Computed values

Task: estimate the GGA-PBEsol result for Pb2SnZnSe4 [P4/mmm].
Answer: calculated band gap 0.0 eV